rutile (titania), Ru incorporated on the Ti sublattice, charge +1, spin 3/2, about D2h symmetry, nucleus: Ti with 6 O at 1.93 to 2.02 Å, 3.59 Å from the atom with the most spin, mean of 4 alike
functional: r²SCAN on HSE06 geometries
remark: hardly checked against measurements for such a metal; in a test radical the isotropic part was over 25% off the all-electron value
A_iso(⁴⁷Ti): -0.91 MHz
A_dip(⁴⁷Ti) (A∥ = A_iso + 2A_dip): -0.18 MHz